DFT results

| Compound | Space group | System | Method | Remark | eQV_zz/h (⁵¹V) [MHz] |
|---|---|---|---|---|---|
| diamond cubic Si | Fd-3m, No. 227 | defect pair of a substitutional Au dopant and vanadium at an interstitial site, charge +1, spin 1/2, about C2v symmetry, nucleus: V with 9 Si at 2.43 to 2.77 Å and 1 Au at 2.75 Å, part of the defect and with the most spin | PBEsol on HSE06 geometries | not checked against measurements; the ground state is unsure; may be spin-contaminated | 3.30 |
| 4H-SiC | - | defect pair of C-site F and Si-site vanadium, 4H polytype, charge -1, spin 3/2, on the hexagonal site of Si and the quasi-cubic site of C, about Cs symmetry, nucleus: V with 1 F at 1.97 Å and 3 C at 2.04 to 2.13 Å, part of the defect and with the most spin | DD-PBE0 on HSE06 geometries | not checked against measurements | 7.46 |
| sinoite (Si2N2O) | - | Si-site vanadium, charge 0, spin 1/2, about C1 symmetry, nucleus: V with 1 O at 1.75 Å and 3 N at 1.84 to 1.85 Å, part of the defect and with the most spin | DD-PBE0 on HSE06 geometries | not checked against measurements | -6.94 |